First-principles data

DFT-PBEsol predicts that FeNiGe$_{2}$ (Pmc2$_{1}$) (-2.25% biaxial strain in the (001) plane, other dimensions held) has a net magnetization of 0.25 Bohr magnetons per atom.
rSCAN gives IrCo$_{2}$ (Immm) (+4.5% biaxial strain in the (010) plane) a net magnetization of 0.00 Bohr magnetons per atom.
DFT-PBEsol gives FeIr$_{3}$Sn$_{4}$ (R3) (+1.6% biaxial strain in the (0001) plane) (remark: not the ground state) a net magnetization of 0.18 Bohr magnetons per atom.
HSEsol gives LiP2VSe6 (C2) a net magnetization of 0.20 Bohr magnetons per atom.